Calculations on Pd migration by the vacancy mechanism in NiAl (space group Pm-3m) (on Ni's site, paired with a vacancy of Ni) with optB86b-vdW on r²SCAN geometries (remark: not checked against measurements) yield a solute–vacancy binding energy (positive = attractive) of 0.02 eV.
Calculations on vacancy-assisted Li migration in cubic Ru-Al compound RuAl (space group Pm-3m, no. 221) (Al-site substitutional–vacancy pair, vacancy also on the Al site) with optB86b-vdW on r²SCAN geometries (remark: not checked against measurements; a structure wasn't relaxed in its final electronic state; the vacancy wasn't relaxed in its final electronic state) yield a solute–vacancy binding energy (positive = attractive) of 0.26 eV.